Simulation summary

r2SCAN on HSE06 geometries gives a native Si interstitial in 4H-SiC (4H polytype, charge +3, spin 1/2, about C3v symmetry, nucleus: C with 4 Si at 1.87 to 1.90 Å, 4.7 Å from the atom with the most spin, mean of 3 alike) (remark: this charge is never the stable one; in a test radical the isotropic part was over 25% off the all-electron value) an isotropic HFCC for ¹³C of 6.81 MHz and a dipolar ¹³C hyperfine coupling constant T (A∥ = a_iso + 2T) of 0.82 MHz.